Calculated properties

According to r²SCAN+rVV10, a ferroelectric Pca2_1 Hf$_{0.5}$Zr$_{0.5}$O$_{2}$(001) film sandwiched between O-terminated IrO$_{2}$(100) electrodes under short-circuit conditions (8 cation planes thick, ordered alloy, rutile IrO2 strained to fit the film, abrupt single-domain model, polarization counted from cubic fluorite, with 1/2 N added for each outermost cation at its top interface, polarized away from the top interface, at the interface that the polarization points away from) (remark: not checked against measurements; an electrode reconstructed; the film reconstructed here) has a 2D density of O_film–O_electrode contact pairs of 1.3 per nm², a smallest d(O–O) between film and electrode of 1.45 Å, a mean O–O contact length across the film/electrode interface of 1.45 Å, a number of contacts per unit area between film N and electrode Ir atoms of 3.8 per nm², a closest N(film)···Ir(electrode) contact of 1.85 Å and a ⟨d⟩ of N(film)–Ir(electrode) contacts of 1.89 Å.